Simulation summary

formula	space group	system	method	average Ni 2p3/2 screening shift [eV]
hexagonal intermetallic LaNiCu4	P-6m2	element: Ni	r2SCAN	-0.21
tetragonal intermetallic La2MgNi2	P4/mbm	element: Ni	r2SCAN	-0.09
cubic TbMgNiH4 (terbium magnesium nickel hydride)	P213	element: Ni	r2SCAN	0.04
tetragonal intermetallic HfVNiRh5	P4/mmm	element: Ni	r2SCAN	-0.49